| crystal | symmetry | case | theory | remark | result | experiment |
|---|---|---|---|---|---|---|
| tetragonal Fe2B | I4/mcm | (211) surface, slab: large | r2SCAN | - | DFT-r2SCAN adsorption energy of atomic oxygen -0.74 eV | - |
| PtIn | C2/m, #12 | (11-1) face | the study of adsorption in HSE06 (starting from r2SCAN's structures) | - | ΔE_H* (HSE06) -0.40 eV; ΔE_S* (HSE06) -0.51 eV; difference in adsorption energies (H minus S) at the HSE06 level 0.11 eV | - |
| Li2SnV2O6 | Pnma, #62 | - | r2SCAN+U | - | atomic volume 10.1 Å^3/atom | - |
| Cd4(SH)S3Cl | P21/m | - | HSE06+D3 | - | calculated minimum direct energy gap 2.64 eV; calculated band gap in the presence of spin-orbit coupling 2.63 eV; ρ 4.38 g/cm^3; ΔE vs. competing phases 28 meV per atom | - |
| MoTe | P63/m, #176 | - | LDA | - | calculated bandgap energy 0.00 eV | - |
| Mn3GeAs2 | P63/mmc, #194 | - | r2SCAN | - | formation energy per atom -0.34 eV atom⁻¹ | - |
| SrMg2Ga2N4 | P4/m, #83 | - | r2SCAN | - | ρ 4.78 g/cm^3; ΔE vs. competing phases -31 meV per atom; cohesive energy 4.17 eV atom⁻¹ | SrMg2Ga2N4 (tetragonal, I4/m): density = 4.77 g/cm³ (173 K, calculated from X-ray cell) |
| Ba3Au2Se2 | P-3m1, #164 | - | r2SCAN | - | calculated minimum direct energy gap 1.51 eV; calculated band gap in the presence of spin-orbit coupling 0.71 eV | - |
| MgMnGeO4 | Pnma | - | r2SCAN+U | - | shear modulus μ 56 GPa; modulus of elasticity in tension 146 GPa | - |
| La3InO6 | R-3, #148 | - | DD-r2SCANH with spin-orbit coupling | - | DD-r2SCANH minimum direct gap minus fundamental gap 0.09 eV | - |
| BaLa2GeS2 | P-3m1, #164 | (01-11) face | r2SCAN | - | surface energy γ 0.73 J/m² | - |
| Ba2SrIn2O6 | C2/m, #12 | (110) face | r2SCAN | - | surface energy γ 0.69 J/m² | - |
| Lu12Zr10GeSiO42 | Cm, #8 | (310) face | r2SCAN | - | surface energy γ 1.29 J/m² | - |
| Ir2Ga2Al | I4/mmm, #139 | - | r2SCAN | - | atomic volume 14.1 Å^3/atom | - |
| scheelite-type silver pertechnetate | - | - | GW (G₀W₀@r2SCAN) | - | calculated bandgap energy 3.03 eV | - |
| Ba2MgMoO6 | Fm-3m, #225 | - | r2SCAN+rVV10 | - | magnetization M 0.00 μB per atom | - |
| SrSiP2 | I-42d | (211) surface | r2SCAN | - | surface energy γ 0.83 J/m² | - |
| KBTeO5 | Pna21, #33 | (110) face | r2SCAN | - | IP 5.17 eV | - |
| Zn3Au2O6 | Cccm, #66 | - | r2SCAN | - | shear modulus μ 25 GPa; modulus of elasticity in tension 69 GPa | - |
| ordered Ge0.5Si0.5 | R-3m, #166 | (01-12) face | r2SCAN | - | surface energy γ 1.22 J/m² | - |
| Hf2PdN | P4/nmm, #129 | (110) face | r2SCAN | - | electron work function 3.66 eV | - |
| Mg2Ti3O8 | P4332, #212 | - | r2SCAN | - | calculated bandgap energy 3.92 eV | - |
| NaLa2Th2Os | P-3m1, #164 | - | PBEsol | - | bulk modulus K 26 GPa | - |
| RbPbBiTeO6 | Pmn21, #31 | - | HSE06 | - | calculated bandgap energy 2.73 eV | - |
| CaCdIn(OH)S3 | R-3m, #166 | - | HSE06+D3 | - | atomic volume 17.6 Å^3/atom | - |
| ZnSnF6 (zinc hexafluorostannate) | R-3, #148 | (01-12) face | r2SCAN+rVV10 | may be polar | surface energy γ 1.86 J/m² | - |
| Y2Mo3O12 (yttrium molybdate) | R-3c, #167 | (01-12) face | r2SCAN | - | surface energy γ 0.37 J/m² | - |
| MnIrTe | F-43m, #216 | (211) face | r2SCAN | - | surface energy γ 1.10 J/m² | - |
| Li2AlBS4 | I-4, #82 | - | HSE06 | - | calculated bandgap energy 4.06 eV | - |
| Y2AlRh2F15 | R-3c, #167 | - | r2SCAN | - | shear modulus μ 27 GPa; modulus of elasticity in tension 60 GPa | - |
| Sr3SnI2 | C2/m, #12 | - | HSE06 | - | calculated minimum direct energy gap 0.90 eV; calculated band gap in the presence of spin-orbit coupling 0.72 eV | - |
| ZrSn2 | Cmcm, #63 | (101) face | r2SCAN | - | surface energy γ 1.01 J/m² | - |